Calculations on interstitial H near the interface of orthorhombic Hf0.5Zr0.5O2(100) on amorphous Al2O3 (1.4 Å into the orthorhombic Hf0.5Zr0.5O2 from interface 1, bonded to 1 O + 1 Zr at charge +1, bonded to 2 Hf + 1 Zr at charge -2) with DFT-HSE06 (remark: one site in one model; a metastable level; the H stays a proton, with its electrons on the stack's own atoms; this method missed its lab check; includes rebonding) yield a vertical 0 → +1 transition level above the valence band maximum of orthorhombic Hf₀.₅Zr₀.₅O₂ of 3.94 eV, a reorganisation energy released in charge state +1 after vertical charge transition from 0 of 1.42 eV and a ΔQ between the relaxed geometries of charge states +1 and 0 of 6.0 amu^½ Å.